Simulation summary

amorphous InGaZnO4, O atom (bonded to 1 In, 1 Ga and 2 Zn; 3.38 Å from the defect) at an O vacancy (charge +2; the missing O was bonded to 2 In, 1 Ga and 1 Zn; nearest metals In at 2.3 Å, Zn at 2.4 Å, In at 2.5 Å, Ga at 2.8 Å and Zn at 3.3 Å)
functional: r2SCAN
remark: not checked against measurements; a learned potential made the glass; without the cell's charged background, about 0.2 eV higher per unit of positive charge; with the core hole its sign may differ
initial-state ΔBE(O 1s) vs. the O mean in the defect-free film: 0.48 eV
O 1s BE shift (initial state only, same atom, defective minus pristine): -0.16 eV